Simulation summary

Compound, Space group, Case, Theory, Remark, Result
MgHg2ZnS4, Pmm2, "As substituting for S (next to 4 Hg), 25% As", r2SCAN, doubtful, cell spin magnetic moment 0.429 μ_B; maximum local spin moment 0.155 μ_B
MgCdZnO₃, #11, -, PBEsol, -, lowest optical phonon frequency at Γ (imaginary shown as negative) 92.15 cm⁻¹
Hf₄Sn₂SiGeO₁₆, #115, -, MACE-MPA-0 (machine-learned potential), -, maximum phonon frequency at Γ (simulation cell) 939.4 cm⁻¹
ordered Si₂.₅Ge₁.₅C, #5, "neutral V_Si center (site 1 of 3), 30-atom simulation cell", PBE, -, displacement d_max of the most displaced host atom 0.685 Å
ordered HgSe₀.₈Te₀.₂(100) surface, #119, slab thickness = 6.6 Å, PBEsol, -, mean NN distance 2.635 Å; slab thickness between the outermost nuclei 5.008 Å; shortest interatomic contact 2.603 Å
Cs₂TiBrI₂Cl₃, #8, -, PET-MAD-S 1.6+D3(BJ) (machine-learned potential), -, formation energy from the elements -2.0 eV atom⁻¹
β-Ag₂Se(100) surface, -, slab thickness = 9.0 Å, LDA, doubtful: it includes the strain energy of another functional's geometry, surface energy γ 0.6 J/m^2
YSc₂N₃(110) surface, #139, slab thickness = 4.6 Å, RPBE, -, electron affinity (EA) 2.1 eV